Crystal & Space group & Theory & Result & experimental value \\
\hline
Ta2IrCu & I4/mmm & DFT (PBEsol) & lowest optical phonon at the zone centre (negative if imaginary) 103.7 cm⁻¹; resistivity from phonons at 300 K (in the basal plane) 23.24 μΩ cm; resistivity from phonons at 300 K (along c) 22.52 μΩ cm; electron-phonon coupling constant λ 0.622; electrons' mean free path at 300 K 4.506 nm & - \\
antifluorite Na2Se & Fm-3m & DFT (PBEsol) & lattice constant a 6.762 Å; density 2.685 g/cm³; mean distance to the nearest neighbour 2.928 Å; shortest distance from Se to its first shell of neighbours 2.928 Å; longest distance from Se to its first shell of neighbours 2.928 Å & a = 6.823 Å (antifluorite), density = 2.625 g/cm³ (283 K) \\
Ag & Fm-3m & DFT (r2SCAN) & phonon-limited resistivity at 300 K 1.8 μΩ cm & resistivity = 1.61 μΩ cm (fcc, 298 K) \\
CdHgTe2 & R3m & PET-OMAD-S (machine-learned potential) & shear modulus (Hill average) 10.51 GPa; Young's modulus (Hill average) 28.93 GPa; elastic constant C11 57.62 GPa; elastic constant C12 31.96 GPa; elastic constant C13 27.37 GPa; elastic constant C33 60.81 GPa & - \\